compound, symmetry, system, method, remark, diffusion energy barrier [eV], "activation energy for diffusion (formation + migration), stoichiometric crystal at 300 °C [eV]"
RuAl, Pm-3m, Ru-site vacancy, r2SCAN, this method missed its lab check on diffusion in compounds; uses lower magnetic states in which it wasn't relaxed, 2.06, 3.60